orthorhombic C$_{6}$H$_{11}$NO$_{2}$ (space group Pna2$_{1}$), P = 4 GPa by r²SCAN+D3(BJ) => longest O–neighbour distance in the first coordination sphere 1.261 Å, relative volume variation -11.64 %
SnNb2O6 (space group C2/c), -2.4% uniaxial strain along [100] by r2SCAN => longest O–neighbour distance in the first coordination sphere 2.221 Å, mean transverse normal strain 0.612 %
triclinic C$_{7}$H$_{8}$O$_{2}$Te (space group P$\bar{1}$), P = 2 GPa by r²SCAN+D3(BJ) => longest O–neighbour distance in the first coordination sphere 1.426 Å, relative volume variation -11.33 %
monoclinic Pb$_{2}$Hf$_{2}$ZrO$_{8}$ (space group C2/m), P = 20 GPa by r2SCAN => longest O–neighbour distance in the first coordination sphere 2.304 Å, relative volume variation -14.34 %
monoclinic C$_{5}$H$_{10}$N$_{2}$O$_{6}$ (space group P2$_{1}$), P = 8 GPa by r²SCAN+D3(BJ) => longest O–neighbour distance in the first coordination sphere 1.267 Å, relative volume variation -20.15 %
alpha-MoO$_{3}$ (space group Pnma), +0.8% biaxial strain parallel to (100) by r²SCAN+rVV10 => longest O–neighbour distance in the first coordination sphere 1.953 Å, strain perpendicular to the (100) plane -1.077 %
triclinic CuZn$_{2}$P$_{2}$O$_{8}$ (space group P$\bar{1}$) by HSE06 => longest O–neighbour distance in the first coordination sphere 1.555 Å
paramontroseite VO$_{2}$ by r2SCAN => longest O–neighbour distance in the first coordination sphere 2.085 Å
monoclinic Sr$_{4}$NbSb$_{3}$O$_{14}$ (space group Cm), +1% biaxial strain parallel to (001) by PBEsol => longest O–neighbour distance in the first coordination sphere 2.117 Å, strain perpendicular to the (001) plane -0.639 %
SnSi4O9 (space group C2), at 6 GPa by HSE06 => longest O–neighbour distance in the first coordination sphere 1.824 Å, relative volume variation -4.249 %
orthorhombic V$_{4}$O$_{9}$ (space group Pnma), uniaxial strain ε = +1% along [010] by r2SCAN => longest O–neighbour distance in the first coordination sphere 2.004 Å, mean transverse normal strain -0.504 %
monoclinic MgV$_{2}$O$_{2}$F$_{8}$ (space group C2/m), -2% biaxial strain parallel to (001) by HSE06+D3 => longest O–neighbour distance in the first coordination sphere 1.544 Å, strain perpendicular to the (001) plane 1.895 %